MnSi (space group P213), on the lattice of WSi; PBEsol; net spin moment 1.01 μB/atom [experiment: unstrained MnSi (phase not stated): saturation moment per atom 0.2 μB (helimagnet, moments aligned by field)]